| Crystal | Space group | System | Theory | Remark | Result |
|---|---|---|---|---|---|
| gaseous InF3(thf) | - | name: trifluoro(tetrahydrofuran)indium | binary-encounter-Bethe (BEB) theory on Hartree-Fock orbitals with an ωB97M-V threshold | this method missed its lab check | maximum total electron-impact ionization cross section 16.2 Å² |
| hexagonal WC | P-6m2 | Ta diffusion by exchange with a vacancy, occupying the W lattice site, associated with a missing W atom | PBEsol on r²SCAN geometries | not checked against measurements | vacancy–solute binding energy, positive for attraction 0.26 eV |
| a-InGaO (In:Ga = 3:1) | - | O atom (bonded to 3 In and 1 Ga; 3.27 Å from the defect) at an O vacancy holding one H (charge +1; as H on metal; the missing O was bonded to 4 In; nearest metals In at 2.0 Å, In at 2.2 Å, In at 2.4 Å, In at 2.6 Å and In at 3.3 Å) | LAK on r²SCAN geometries | such values missed their lab check; a learned potential made the glass | C_Q(¹⁷O) 1.25 MHz |
| antipolar orthorhombic (Pbca) HfO2 with Sc on 9.38% of the cation sites and P on 9.38% of the cation sites | - | stress-free, one quasi-random Hf26Sc3P3O64 cell | r²SCAN+rVV10 | - | volume per cation 33.17 Å^3 |
| non-crystalline In–Ga–Zn oxide with [In]:[Ga]:[Zn] = 2:1:3 | - | In atom (bonded to 6 O; to 5 O without the defect; 2.94 Å from the defect) at interstitial H (charge -1; as a hydroxyl; nearest metals Zn at 2.5 Å, Ga at 2.7 Å, Zn at 2.7 Å, In at 2.9 Å and In at 2.9 Å) | LAK on r²SCAN geometries | such values missed their lab check, which had only other elements; a learned potential made the glass; it may ionize in a larger cell; metals trap two of the electrons, and in HSE06 such forms are almost never as stable as charge +1; includes a lasting rearrangement of the glass; the sign means little, as η is near 1 | C_Q (e²qQ/h) of ¹¹⁵In -93 MHz |
| clean AlN(10-10) surface | - | W atom (in C10H24N3W; bonded to 3 N, and to 3 N and Al of the surface) of reacted W(NtBu)2(NMe2)2 (split into C10H24N3W (on Al and N) and C2H6N (on Al)), surface concentration Γ = 0.59 nm⁻² | HSE06 ΔSCF on r²SCAN+rVV10 geometries | its lab check passed, but had no case like this; its calibration, in a metal, may not carry over; other products may be lower; less sure, as electrons probably drifted into a level that the hole pulls down; less sure for a transition metal in a compound | binding energy E<sub>b</sub> of the tungsten 4f7/2 level with respect to the vacuum level of the surface without adsorbates (calibrated to one measured line) 39.15 eV |
| amorphous In-Zn oxide (In:Zn = 1:5) | - | O atom (neighbours Zn at 1.91 Å (which has 4 O), Zn at 1.98 Å (5 O), Zn at 2.05 Å (5 O), In at 2.21 Å (6 O); 3.62 Å from the defect) at an O vacancy holding two H (charge 0; as two H on metals; the missing O was bonded to 2 In and 2 Zn; nearest metals Zn at 1.9 Å, In at 2.2 Å, In at 2.5 Å, Zn at 2.7 Å and Zn at 3.6 Å) | HSE06 ΔSCF on r²SCAN geometries | not checked against measurements; a learned potential made the glass | ΔBE(O 1s) relative to the O mean in the defect-free film -0.47 eV |
| am-InGaZnO<sub>4</sub> | - | O atom (bonded to 1 In, 1 Ga and 1 Zn; to 2 Ga and 1 Zn without the defect; 2.79 Å from the defect) at interstitial H (charge +1; as a hydroxyl; nearest metals Ga at 2.3 Å, In at 2.5 Å, Zn at 2.5 Å, In at 2.8 Å and In at 3.4 Å) | HSE06 on r²SCAN geometries | such values missed their lab check; a learned potential made the glass; includes a lasting rearrangement of the glass; the sign means little, as η is near 1 | C_Q(¹⁷O) 4.74 MHz |
| ligand exchange between [Sb(OH)<sub>6</sub>]⁻ and C<sub>2</sub>H<sub>4</sub>O<sub>2</sub> yielding [Sb(C<sub>2</sub>H<sub>3</sub>O<sub>2</sub>)(OH)<sub>5</sub>]⁻ and H<sub>2</sub>O in aqueous solution | - | ligand, in any protonation state: acetate | r²SCAN-D4/SMD//B3LYP-D4 with no outer waters | not checked against measurements, and ωB97M-V/SMD's mean absolute error on binding constants is 9.3 log units | log K at 25 °C 1.0 |
| amorphous In-Ga-Zn oxide (In:Ga:Zn = 2:3:1) | - | O atom (neighbours Ga at 1.83 Å (which has 4 O), In at 2.07 Å (6 O), In at 2.19 Å (5 O)), defect-free, quenched sample 6 | HSE06 ΔSCF on r²SCAN geometries | not checked against measurements; a learned potential made the glass | ΔBE(O 1s) relative to the O mean in the defect-free film -0.01 eV |
| HfB2 | P6/mmm | Li migration by the vacancy mechanism, on Hf's site, paired with a vacancy of Hf, rich limits set by the pure elements or spontaneous vacancies, ignoring other compounds | RPBE on r²SCAN geometries | the same calculation in r2SCAN missed its lab check; may not be converged with the cell's size; diffusion in real samples may be far faster | E<sub>a</sub> for diffusion, equilibrium c<sub>v</sub>, Hf-rich 9.55 eV; E<sub>a</sub> for diffusion, equilibrium c<sub>v</sub>, B-rich 6.61 eV |
| F⁻-induced Si–O bond scission in the SiO<sub>2</sub> model cluster Si(OSiH<sub>3</sub>)F<sub>2</sub>-OSiH<sub>3</sub> in water | - | +1 explicit H2O, [etchant] = 1 M, associative route | ωB97M-V/C-PCM//B3LYP-D4 | this method missed its lab check; with so few waters the barrier may be far off | activation free energy at 25 °C (largest rise from the reactants or any earlier minimum) 82.5 kJ/mol; per-bond log10 TST rate (rate in s⁻¹) for 1 M etchant at T = 25 °C -1.7 |